Computed values

Compound & System & Theory & Remark & Result \\
\hline
gaseous CH2Cl2 & name: dichloromethane & CCSD(T)//ωB97X-D3(BJ) & not checked against measurements & adiabatic electron affinity (the anion is in loosely held pieces) 0.60 eV; anion vertical detachment energy (the anion is in loosely held pieces) 3.96 eV \\
gas-phase reaction of Cu(dmap)2 with atomic hydrogen to give Cu(CH₃N(CH₃)CHCH(CH₃)O)(dmap) and H₂ & dmap: 1-dimethylamino-2-propoxide & PW6B95-D3(BJ)//ωB97X-D3(BJ) & the same calculation in ωB97M-V missed its lab check on activation energies & activation enthalpy at 298 K (from separated reactants, singlet path) 5.2 kJ/mol \\